Calculated properties

## Ca6O4SeS (space group P-3m1), neutral vacant O site (VO) (site 2 of 2), 36-site supercell
DFT (LDA) results
computed largest energy gap near the Fermi level: 0.419 eV
computed HOMO-LUMO gap: 0.419 eV

## orthorhombic barium disilicide, neutral vacant Ba site (VBa) (9-fold site), 24-site supercell
WC results
remark: doubtful
total spin magnetic moment of the cell: 0.047 μ_B